At the transition-state theory on HSE06-D3(BJ)//r2SCAN+rVV10 level, the reaction O-H* + Hf(MeCp)2Me(OMe) → O-Hf(MeCp)2(OMe)* + CH4 (Hf(MeCp)2Me(OMe) = methoxo(methyl)bis(methylcyclopentadienyl)hafnium) at a full inhibitor layer of trimethoxy(propyl)silane (bound by Si(nPr)(OMe)3 + H* → SiC5H13O2* + CH4O; 2.5 per nm²) on a-HfO₂ (6.7 OH/nm²) (in-plane cell area 1.19 nm², pressure of the gas 10 Pa) (remark: not checked against measurements; from a constrained structure, not a true saddle; one patch of a glass that a learned potential made; the final products' energy is unknown; with estimated vibrations) shows a log10 of the net rate per site in s⁻¹ at 150 °C, ignoring competing reactions of -52.4, a log10 of the net rate per site in s⁻¹ at 250 °C, ignoring competing reactions of -43.3 and a log10 of the net rate per site in s⁻¹ at 350 °C, ignoring competing reactions of -37.2.
At the transition-state theory on rev-vdW-DF2//r2SCAN+rVV10 level, the reaction MeSO3H → O3SMe* + H* (by O-H scission; MeSO3H = methanesulfonic acid) on clean Cu(111) (in-plane cell area 0.88 nm², pressure of the gas 10 Pa) (remark: this method missed its lab check on sticking probabilities; assumes that the H is carried off) shows a log10 of the net rate per site in s⁻¹ at 150 °C, ignoring competing reactions of 2.1, a log10 of the net rate per site in s⁻¹ at 250 °C, ignoring competing reactions of 1.7, a log10 of the net rate per site in s⁻¹ at 350 °C, ignoring competing reactions of 1.5 and a log10 of the net rate per site in s⁻¹ at 450 °C, ignoring competing reactions of 1.4.
According to transition-state theory on optB88-vdW//r2SCAN+rVV10, the reaction [C2F3O2]* + MoO2Cl2 → Cl* + [C2F3O2]MoO2Cl at a full inhibitor layer of CF3COOH (bound by CF3COOH + NH2* → C2O2F3* + NH3; 3.4 per nm²) on a-Si₃N₄ with 4.3 NH₂/nm² and 4.3 NH/nm² (in-plane cell area 1.16 nm², pressure of the gas 10 Pa) (remark: not checked against measurements; its edge-sharing tetrahedra may be unusually reactive; one patch of a glass that a learned potential made; the slab has a lower form; with estimated vibrations) has a log10 of the net rate per site in s⁻¹ at 250 °C, ignoring competing reactions of -13.0, a log10 of the net rate per site in s⁻¹ at 400 °C, ignoring competing reactions of -10.2 and a log10 of the net rate per site in s⁻¹ at 550 °C, ignoring competing reactions of -8.4.
At the transition-state theory on r2SCAN+rVV10 level, the reaction O-H* + HfCl4 → O-HfCl3* + HCl at a full inhibitor layer of pivalic acid (bound by tBuCOOH + OH* → C5H9O2* + H2O; 2.8 per nm²) on amorphous SiO2 with 4.1 OH per nm² (1.45 nm² cell, gas at 10 Pa) (remark: not checked against measurements; one patch of a glass that a learned potential made; the slab has a lower form; with estimated vibrations) shows a log10 of the net rate per site in s⁻¹ at 150 °C, ignoring competing reactions of 4.1, a log10 of the net rate per site in s⁻¹ at 250 °C, ignoring competing reactions of 3.7 and a log10 of the net rate per site in s⁻¹ at 350 °C, ignoring competing reactions of 3.1.